Simulation summary

GaCr<sub>4</sub>W (F-43m, cubic), Ga-site Pb, 1/4 substitution | DFT-LDA | density of states within about 0.4 eV of the Fermi energy 0.848 states/eV per atom